{"compound": "L12 NbRu3", "method": "HISS", "D(E) averaged from about 0.4 eV below to about 0.4 eV above EF [states/eV per atom]": 0.797}
{"compound": "Ag4As3SbSr2", "space_group": "P-4m2", "method": "DFT-HSE06", "D(E) averaged from about 0.4 eV below to about 0.4 eV above EF [states/eV per atom]": 0.201}